- gas-phase ligand exchange Rh(EtCp)(CO)2 + AlH3 → RhH(CO)2 + AlH2(EtCp): ωB97X-D3(BJ) 298 K reaction entropy at 1 bar 48.5 J/(mol K), reaction zero-point energy change ΔE_ZPE 2.4 kJ/mol
- abstraction reaction Ga(C₂H₅)₃ + Cl → Ga(C₂H₄)(C₂H₅)₂ + HCl in the gas phase: ωB97X-D3(BJ) 298 K reaction entropy at 1 bar 19.4 J/(mol K), reaction zero-point energy change ΔE_ZPE -13.7 kJ/mol
- the gas-phase silylation Mo(CH2CHCH2)4 + SiH4 → Mo(CH2CHCH2)3(SiH3) + CH3CHCH2: ωB97X-D3(BJ) 298 K reaction entropy at 1 bar 74.0 J/(mol K), reaction zero-point energy change ΔE_ZPE -1.2 kJ/mol
- ligand-exchange pathway from TaH₃I₂ + BH₃ to TaH₄I + BH₂I in the gas phase: ωB97X-D3(BJ) 298 K reaction entropy at 1 bar 12.6 J/(mol K), reaction zero-point energy change ΔE_ZPE -4.2 kJ/mol
- the gas-phase protolysis InF3 + CH3SH → In(CH3S)F2 + HF: ωB97X-D3(BJ) 298 K reaction entropy at 1 bar -9.5 J/(mol K), reaction zero-point energy change ΔE_ZPE 1.1 kJ/mol
- gas-phase reaction BCl(NH₂)₂ + NH₃ → B(NH₂)₃ + HCl: ωB97X-D3(BJ) 298 K reaction entropy at 1 bar 12.3 J/(mol K), reaction zero-point energy change ΔE_ZPE -10.5 kJ/mol
- gas-phase reaction WCl5 + Si(CH3)(OSiH3)3 → W(CH3)Cl4 + SiCl(OSiH3)3, second reactant: a molecular model of a methyl; surface modeled: a low-k organosilicate: ωB97X-D3(BJ) 298 K reaction entropy at 1 bar 24.3 J/(mol K)
- gas-phase oxidative addition Ru(acac)2(CO) + CH3OH → RuH(CH3O)(acac)2(CO), acac: acetylacetonate: ωB97X-D3(BJ) (remark: a species has a lower, rearranged form) 298 K reaction entropy at 1 bar -175.4 J/(mol K), reaction zero-point energy change ΔE_ZPE -0.9 kJ/mol